Calculated properties

formula; space group; system; theory; remark; result
MgO(100)-supported Al_6 cluster (bare support); -; energetically best mounded or standing shape; r²SCAN+rVV10; -; "shortest Al-Al bond length in the cluster 2.51 Å; shortest distance to a surface O atom 1.97 Å; Σm_Hirshfeld over the cluster atoms (spin only) 0.0 Bohr magnetons; cluster–support adhesion energy, E_adh (gas-phase cluster fixed in the adsorbed geometry as reference, positive for binding) 4.78 eV"
HfO₄Si; I4₁/amd; Al substituting for Si neighboring P substituting for Si, charge 0, Cs symmetry, local vibrational mode: the only one; RPBE at r²SCAN's lattice; "its lab check passed, but had no case like this; may lie within the host's longitudinal optical band"; harmonic wavenumber ν̃ 1128 cm-1
dried amorphous SiO₂ substrate with exposed, strained silicon sites and 1.4 × 10¹⁴ free OH groups per cm²; -; "surface O atom (bonded to H and Si; 0.3 Å below the surface's top heavy atom; one of 2 alike)"; HSE06 ΔSCF on r²SCAN+rVV10 geometries; "its lab check passed, but had no case like this; one small patch, and a learned potential made the glass; the surface is metastable, as it has a lower form"; "O 1s BE (vs. E_vac, one-point calibration to experiment) 538.63 eV; ΔE_B(O 1s) relative to the substrate line 0.47 eV"
monoclinic O₂Zr; P2₁/c; S substituting for O, charge 0, on the O site with 3 Zr at 2.05 to 2.16 Å, atom: Zr with 6 O at 2.05 to 2.35 Å and 1 S at 2.40 Å, 2.4 Å from the defect; r²SCAN ΔSCF; such values missed their lab check, which had only other elements; "Zr 3d XPS chemical shift relative to the defect-free host -0.35 eV; Zr 3d BE shift due to initial-state effects, relative to the perfect lattice -0.17 eV; final-state relaxation contribution to the Zr 3d BE shift from the perfect-lattice value -0.18 eV"
clean Ge(001)-2×1, with its top layer of Si; -; reaction SiH3CH3(g) → SiH2CH3* + H* (dissociative adsorption) at the two atoms of one dimer (bare Si and bare Si), 2.56 nm² cell; r²SCAN+rVV10; not checked against measurements; "E_ads before reaction (negative = bound) -0.60 eV; product energy referenced to the separated reactants -2.36 eV"
vacant O site in amorphous In–Ga–Zn oxide (In:Ga:Zn = 3:2:1); -; independent structural model 5 with 174 atoms; hybrid DFT (HSE06); "a learned potential made the glass; not checked against measurements; the RPA puts such levels lower in energy"; E_C − ε(+2/0) with each charge state at its lowest-energy site -0.08 eV
SF6 adsorbed on bare Ta(110); -; coverage 0.81 per nm², reacted: split into SF (on Ta) and 5 × F (on Ta), 5 S-F bonds opened; rev-vdW-DF2; "the same calculation in r2SCAN+rVV10 missed its lab check; other products may be lower"; reaction energy for chemisorption from the gas, with reaction at the surface (negative = exothermic) -15.52 eV
Si(OSiH₃)₃-H + OH⁻ (Si-H cleavage in water, Si native oxide cluster model); -; plus 3 explicit H2O, etchant conc. 1 M, proceeding associatively; B3LYP-D4/C-PCM; this method missed its lab check; ΔG(lower → upper point) at T = 25 °C using the barrier-determining pair from ωB97M-V 74.9 kJ/mol
first transition state in the aqueous cleavage of the Si-Si bond of Si(OH)-Si across the dimer of a nine-atom cage cut from Si(100) and capped with H (a cluster model of silicon) by HF; -; "3 further explicit waters, etchant at 1 mol/L, associative path; at this point: Si-F forms and 2 H transfers"; B3LYP-D4/C-PCM; -; "length of the Si–Si bond to the leaving group 2.383 Å; imaginary frequency (absolute value) 489 cm-1; Si-F distance (forming bond) 1.994 Å; attack angle relative to the bond to the leaving group 84 deg"
adsorbed TaBr₂ on Si-terminated TaSi₂(101̄2); -; -; rev-vdW-DF2; -; "net charge of the adsorbed species by Bader analysis 0.17 e; ΔΦ (after minus before adsorption) at one adsorbate per 1.53 nm² 0.11 eV; ω_max of the adsorbate (harmonic) 243 cm-1"
surface step MoO₂I₂* + H* → MoO₂I* + HI* on the (321) face of molybdenum; -; -; RPBE//rev-vdW-DF2; "only an estimate, as no saddle converged; the top lies below the separated reactants or products"; barrier height from the separately adsorbed reactants 1.95 eV
Mo(CO)6 adsorbed on TiN(111), with a full layer of NH in the places of the next N; -; coverage 1.08 per nm², intact; r²SCAN+rVV10; an idealized termination; shortest nonbonded distance from O of the adsorbed species to H of the substrate surface 2.40 Å
MoF6 adsorbed on bare amorphous InGaZnO4; -; coverage 0.86 per nm², intact; r²SCAN+rVV10; "not checked against measurements; partly dissociated, with a bond stretched by over 18%; one small patch, and a learned potential made the glass; a bond of the surface opens"; E_ad (negative values indicate attraction to the surface) -2.74 eV
post-reaction complex in the gas-phase reaction of CH₃CH₂SH with Si(O)(OSiH₃)₃ to give CH₂CH₂SH and Si(OH)(OSiH₃)₃; -; "doublet; second reactant: a molecular model of a non-bridging oxygen, which is an Si-O radical; surface modeled: silica"; PW6B95-D3(BJ)//ωB97X-D3(BJ); not checked against measurements; ΔH(298 K) relative to separated reactants -113.1 kJ/mol
gaseous GeMe2Cl; -; name: chlorodimethylgermanium; ωB97M-V//ωB97X-D3(BJ); -; "Ge 4p weight in the excess-electron MO of the relaxed anion 46 %; Ge 4s weight in the excess-electron MO of the relaxed anion 22 %; C 2p weight in the excess-electron MO of the relaxed anion 14 %; Cl 3p weight in the excess-electron MO of the relaxed anion 8 %; H 1s weight in the excess-electron MO of the relaxed anion 6 %; RMS orbital radius of the additional electron in the relaxed negative ion 2.0 Å"
dissociative electron attachment to gas-phase MoO₂I yielding MoO₂⁻ + I; -; -; ωB97M-V//ωB97X-D3(BJ); not checked against measurements; thermodynamic threshold (T = 0 K) 0.98 eV
dissociative electron attachment to gas-phase SnCl₂(CO) yielding SnCl(CO)⁻ + Cl; -; -; CCSD(T)//ωB97X-D3(BJ); not checked against measurements; thermodynamic threshold (T = 0 K) 2.44 eV
amorphous In-Ga oxide (In:Ga = 1:1); -; O atom (bonded to 3 In and 1 Ga at 1.84 to 2.36 Å), defect-free, quenched sample 2; HSE06 on r²SCAN geometries; "such values missed their lab check; a learned potential made the glass"; ¹⁷O quadrupolar coupling constant C_Q 2.78 MHz
short-circuited IrAl(110)/HfO₂(001)/IrAl(110) capacitor with a ferroelectric Pca2_1 film; -; film: 8 cation layers, single domain, electrodes: CsCl-type IrAl strained to film, interfaces: abrupt, polarization reference: cubic fluorite; PBEsol on r²SCAN+rVV10 geometries; "the same calculation in HSE06 missed its lab check; sensitive to the k-mesh"; "Φ_n (P pointing away from the interface) 2.22 eV; φ_Bn at the interface where P points from the film into the electrode 2.23 eV; depth of the valence-band maximum below the electrode Fermi level (P away from the interface) 2.18 eV; hole Schottky barrier height with polarization pointing toward the interface 2.17 eV"
interstitial F in amorphous In-Ga-Zn oxide (In:Ga:Zn = 1:1:4); -; at a site where it rests at charge -1 as a fluoride ion, with F bonded to Ga at 2.05 Å, In at 2.22 Å, Fermi level at the conduction band minimum, against ½F2; hybrid DFT (HSE06); "a learned potential made the glass; not checked against measurements; one site in one model; includes a lasting rearrangement of the glass"; E_form, charge state -1 -3.17 eV
Ru(0001), with a quarter layer of O in hcp hollows (2×2); -; "surface Ru atom (bonded to 9 Ru, and to F of the adsorbate; 1.2 Å below the adsorbate-free surface's top heavy atom; one of 2 alike) beside intact adsorbed WF6, coverage 0.99 per nm²"; r²SCAN on r²SCAN+rVV10 geometries; "partly dissociated, with a bond stretched by over 18%; a bond of the surface opens"; "net Bader charge of the ruthenium atom in the ground state 0.26 e; Bader charge on Ru in the core-hole state, including the charge of the hole -0.05 e; spread of the Ru 3d5/2 initial-state shifts across like atoms (highest minus lowest) 0.15 eV"
gas-phase SeOBr₂ fragmenting into SeBr₂ and atomic oxygen; -; -; PBE0-D3(BJ)//ωB97X-D3(BJ); not checked against measurements; ΔE_diss(0 K) 3.52 eV
the aqueous oxidation of the Si-Si bond of Si(OH)2-Si on an edge of a ten-atom cage cut from silicon and capped with H, as on a (100) face (a cluster model of silicon) by H2O2; -; 3 further explicit waters, etchant at 1 mol/L, multistep oxidation; ωB97M-V/C-PCM//B3LYP-D4; "this method missed its lab check; in ωB97M-V/SMD it lies below a neighboring minimum, so is no barrier from that side"; Gibbs free energy of the first transition state (Si-O bond formation and H transfer) relative to the separated reactants at 25 °C 72.5 kJ/mol
isolated system of one neutral rhodium atom and one neutral mercury atom; -; lowest state found, referenced to the free atoms; scalar-relativistic r²SCAN; not checked against measurements; "interatomic potential at 0.4 Å 8073.2 eV; interatomic potential at 0.45 Å 5619.9 eV; interatomic potential at 0.5 Å 4025.6 eV; interatomic potential at 0.6 Å 2218.3 eV; interatomic potential at 0.7 Å 1280.3 eV; interatomic potential at 0.8 Å 751.6 eV"
alpha-Al₂O₃; R3̄c; Sn substituting for Al, charge 0, spin 1/2, about C3 symmetry, nucleus: Sn with 6 O at 2.07 to 2.21 Å, part of the defect and with the most spin; hybrid DFT (HSE06); "this charge is never the stable one; the isotropic part lacks core polarization"; "a_iso(¹¹⁹Sn) -24621 MHz; anisotropic ¹¹⁹Sn hyperfine coupling constant b (A∥ = a + 2b) -65.7 MHz"
conversion 2 CdI₂ (solid) → Cd₂I₄ (gas); -; layered structure, space group P-3m1, 1 formula unit per primitive cell; rev-vdW-DF2; this method missed its lab check on differences between like compounds; ΔZPE of sublimation -1.3 kJ/mol
Cu2O(100) with 5.6 bridging OH per nm² (a model of copper's native oxide), carrying the product of O-H* + RuO4 → O-RuO3(OH)*; -; reaction RuO3(OH)* + H2 → RuHO3* + H2O, supercell area of 1.43 nm²; optB88-vdW//r²SCAN+rVV10; "not checked against measurements; the precursor's own reaction is doubtful"; E(separated products) − E(separated reactants) 0.09 eV
H interstitial at the coincidence-lattice interface between C54 TiSi₂(001) and Ti-terminated TiN(111); -; one solute atom in 1.38 nm², cells matched 7:19 at the surfaces, in-plane twist 4.2°, TiN strains -3.1% and -3.6%, abc setting ordered shortest to longest; DFT (r2SCAN); "this method missed its lab check; an idealized interface, with no sites tried inside the TiN; may not be fully relaxed; the host has moments that may be an artifact; the interface was relaxed in a higher electronic state; the conductor would break within itself first"; "Rice-Wang change in work of separation per solute atom, solute on the TiSi₂ fracture surface (negative if embrittling) 0.31 eV; change in interfacial work of separation ΔW_sep per area, solute on the TiSi₂ side after fracture 0.04 J/m2"
Si(001) 2×1 surface without co-adsorbates; -; "reaction GeH2* → GeH* + H* (decomposition of an adsorbed fragment; the group's H moves to a surface Si atom that is two bonds from its site) bridging the two atoms of one dimer (Si and Si), surface supercell of 2.36 nm²"; r²SCAN+rVV10; the path was followed in a higher electronic state; d(H-Si) of the new bond, product 1.49 Å
Pca2_1 HfO₂:(La,Sc) with 3.12% La and 3.12% Sc on the cation sublattice and 1.56% charge-compensating V_O on the O sublattice; -; no applied stress, one quasirandom Hf₃₀LaScO₆₃ supercell, single-domain homogeneous reversal, Pbcm-mediated, O crossing from one side of the cation planes to the other; HSE06 on r²SCAN+rVV10 geometries; not checked against measurements; ferroelectric switching barrier 183.9 meV per formula unit
substitutional N at the O site in an amorphous HfO₂ stack between TaN(001) electrodes with 4.8 extra O/nm²; -; 2.1 Å from the outermost atomic plane of the electrode at interface 1, coordinated by 2 Hf and 1 Ta, 8.0×10¹³ cm⁻²; hybrid DFT (HSE06); "one site in one model; includes a wider rearrangement of the stack; only its sign was checked against measurements"; change in n-type Schottky barrier height, ΔSBH_n (positive with rising EWF) 0.06 eV
O₃SrTi; Pm3̄m; cubic perovskite phase, pure shear stress on the (110) plane in the [001] direction; RPBE; in r2SCAN the structure is unstable, or nearly so, even before it's strained; "shear stress (true) at 21% applied shear strain 21.8 GPa; shear stress (true) at 24.5% applied shear strain 25.0 GPa; shear stress (true) at 28% applied shear strain 27.8 GPa; shear stress (true) at 31.5% applied shear strain 30.1 GPa; shear stress (true) at 35% applied shear strain 31.9 GPa; shear stress (true) at 38.5% applied shear strain 32.9 GPa"